DFT results

wurtzite beryllia [P63mc, no. 186], Pd_i, lowest-energy state along the hop path
functional: DFT (PBEsol)
remark: not checked against measurements
algebraically smallest eigenvalue of P_ij, the elastic dipole tensor, in the 0 charge state (positive if the crystal expands): 24.0 eV
intermediate eigenvalue of the elastic dipole tensor in charge state 0 (positive for lattice expansion): 29.7 eV
elastic dipole tensor, max. principal value (q = 0, > 0 for expansion): 38.0 eV

wurtzite aluminum nitride [P63mc, no. 186], (B_Al–Sc_Al) defect complex, most stable geometry for each charge state
functional: DFT (r2SCAN)
remark: not checked against measurements
minimum principal component of the elastic dipole tensor, charge state +1, Fermi level at the valence band maximum (positive for expansion): -3.2 eV
P_2 (principal elastic dipole components ordered P_1 ≤ P_2 ≤ P_3, positive = expansive), q = +1, E_F = E_VBM: 3.9 eV
maximum principal elastic dipole, charge +1, E_F − E_VBM = 0 (positive for expansion): 9.3 eV

polar orthorhombic hafnium dioxide [Pca21, no. 29], (Sr_Hf–Y_Hf) defect complex, most stable geometry for each charge state
functional: DFT (r2SCAN)
remark: the pair may not be bound; not checked against measurements
minimum principal component of the elastic dipole tensor, charge state -3, Fermi level at the valence band maximum (positive for expansion): 24.3 eV
P_2 (principal elastic dipole components ordered P_1 ≤ P_2 ≤ P_3, positive = expansive), q = -3, E_F = E_VBM: 32.9 eV
maximum principal elastic dipole, charge -3, E_F − E_VBM = 0 (positive for expansion): 43.5 eV

4H-SiC [P63mc], Cl on C's site next to Sc on Si's site, in its lowest form at each charge
functional: DD-r2SCAN
remark: not checked against measurements
algebraically smallest eigenvalue of P_ij, the elastic dipole tensor, in the 0 charge state (positive if the crystal expands): 17.0 eV
intermediate eigenvalue of the elastic dipole tensor in charge state 0 (positive for lattice expansion): 36.0 eV
elastic dipole tensor, max. principal value (q = 0, > 0 for expansion): 39.8 eV

β-gallia [C2/m, no. 12], (Ca_Ga–Li_i) defect complex, most stable geometry for each charge state
functional: DFT (r2SCAN)
remark: not checked against measurements
algebraically smallest eigenvalue of P_ij, the elastic dipole tensor, in the 0 charge state (positive if the crystal expands): 12.4 eV
intermediate eigenvalue of the elastic dipole tensor in charge state 0 (positive for lattice expansion): 21.4 eV
elastic dipole tensor, max. principal value (q = 0, > 0 for expansion): 26.0 eV

corundum (aluminium oxide), (C_Al–Ge_Al) defect complex, most stable geometry for each charge state
functional: hybrid DFT (HSE06)
remark: not checked against measurements
algebraically smallest eigenvalue of P_ij, the elastic dipole tensor, in the 0 charge state (positive if the crystal expands): 0.0 eV
intermediate eigenvalue of the elastic dipole tensor in charge state 0 (positive for lattice expansion): 0.0 eV
elastic dipole tensor, max. principal value (q = 0, > 0 for expansion): 6.1 eV

zinc-blende SiGe [F-43m], Nb on Si's site, an ordered alloy, in its lowest form at each charge
functional: hybrid DFT (HSE06)
remark: not checked against measurements
algebraically smallest eigenvalue of P_ij, the elastic dipole tensor, in the 0 charge state (positive if the crystal expands): 4.9 eV
intermediate eigenvalue of the elastic dipole tensor in charge state 0 (positive for lattice expansion): 4.9 eV
elastic dipole tensor, max. principal value (q = 0, > 0 for expansion): 7.6 eV

hexagonal gallium(III) nitride, (S_N–F_i) defect complex, most stable geometry for each charge state
functional: DFT (r2SCAN)
remark: not checked against measurements
algebraically smallest eigenvalue of P_ij, the elastic dipole tensor, in the 0 charge state (positive if the crystal expands): 23.1 eV
intermediate eigenvalue of the elastic dipole tensor in charge state 0 (positive for lattice expansion): 24.2 eV
elastic dipole tensor, max. principal value (q = 0, > 0 for expansion): 26.1 eV

magnesia (MgO) [Fm-3m, no. 225], (Ga_Mg–H_i) defect complex, most stable geometry for each charge state
functional: DFT (r2SCAN)
remark: not checked against measurements
minimum principal component of the elastic dipole tensor, charge state -2, Fermi level at the valence band maximum (positive for expansion): 26.5 eV
P_2 (principal elastic dipole components ordered P_1 ≤ P_2 ≤ P_3, positive = expansive), q = -2, E_F = E_VBM: 26.8 eV
maximum principal elastic dipole, charge -2, E_F − E_VBM = 0 (positive for expansion): 26.8 eV

nickel (Ni) [Fm-3m, no. 225], (Zn_Ni–V_Ni) defect complex, lowest-energy state along the hop path
functional: RPBE
remark: this method missed its lab check
P_min, lowest principal value of the elastic dipole tensor P_ij (P > 0 for expansion): -2.5 eV
middle principal value of the elastic dipole tensor P_ij (positive = expands the crystal): -1.5 eV
P_1 (elastic dipole principal values ordered P_1 ≥ P_2 ≥ P_3, positive for dilatation of the crystal): -1.0 eV

beta-Si3N4 [P63/m], C on N's site next to C on Si's site, in its lowest form at each charge
functional: hybrid DFT (HSE06)
remark: not checked against measurements
minimum principal component of the elastic dipole tensor, charge state -1, Fermi level at the valence band maximum (positive for expansion): -11.3 eV
P_2 (principal elastic dipole components ordered P_1 ≤ P_2 ≤ P_3, positive = expansive), q = -1, E_F = E_VBM: -3.4 eV
maximum principal elastic dipole, charge -1, E_F − E_VBM = 0 (positive for expansion): 6.5 eV

C-type yttrium(III) oxide, (Ca_Y–V_O) defect complex, most stable geometry for each charge state
functional: DD-r2SCAN
remark: the supercell may bias an open shell's anisotropy; not checked against measurements
algebraically smallest eigenvalue of P_ij, the elastic dipole tensor, in the 0 charge state (positive if the crystal expands): 1.9 eV
intermediate eigenvalue of the elastic dipole tensor in charge state 0 (positive for lattice expansion): 2.3 eV
elastic dipole tensor, max. principal value (q = 0, > 0 for expansion): 2.8 eV

HfSiO4 [I41/amd], La on Hf's site next to N on O's site, in its lowest form at each charge
functional: hybrid DFT (HSE06)
remark: the pair may not be bound; the supercell may bias an open shell's anisotropy; not checked against measurements
minimum principal component of the elastic dipole tensor, charge state -1, Fermi level at the valence band maximum (positive for expansion): 26.9 eV
P_2 (principal elastic dipole components ordered P_1 ≤ P_2 ≤ P_3, positive = expansive), q = -1, E_F = E_VBM: 29.2 eV
maximum principal elastic dipole, charge -1, E_F − E_VBM = 0 (positive for expansion): 31.5 eV

zinc-blende ZnS, Cr_Zn, most stable geometry for each charge state
functional: DFT (r2SCAN)
remark: not checked against measurements
minimum principal component of the elastic dipole tensor, charge state +1, Fermi level at the valence band maximum (positive for expansion): 0.2 eV
P_2 (principal elastic dipole components ordered P_1 ≤ P_2 ≤ P_3, positive = expansive), q = +1, E_F = E_VBM: 0.5 eV
maximum principal elastic dipole, charge +1, E_F − E_VBM = 0 (positive for expansion): 4.8 eV

silicon-I, (Au_Si–Li_i) defect complex, most stable geometry for each charge state
functional: DFT (r2SCAN)
remark: the spin is unsure
minimum principal component of the elastic dipole tensor, charge state +1, Fermi level at the valence band maximum (positive for expansion): 5.6 eV
P_2 (principal elastic dipole components ordered P_1 ≤ P_2 ≤ P_3, positive = expansive), q = +1, E_F = E_VBM: 5.6 eV
maximum principal elastic dipole, charge +1, E_F − E_VBM = 0 (positive for expansion): 6.2 eV

diamond-cubic germanium, (P_Ge–V_Ge) defect complex, most stable geometry for each charge state
functional: DFT (r2SCAN)
remark: the spin is unsure
minimum principal component of the elastic dipole tensor, charge state -1, Fermi level at the valence band maximum (positive for expansion): -13.0 eV
P_2 (principal elastic dipole components ordered P_1 ≤ P_2 ≤ P_3, positive = expansive), q = -1, E_F = E_VBM: -13.0 eV
maximum principal elastic dipole, charge -1, E_F − E_VBM = 0 (positive for expansion): -1.0 eV